DFT results

We ran vdW-DF-cx on rhombohedral SrIr₂CuGa₄(112̄0) (space group #166) (8.5-Å-thick slab) (remark: doubtful: it includes the strain energy of another functional's geometry) and found that its surface energy is 1.3 J/m².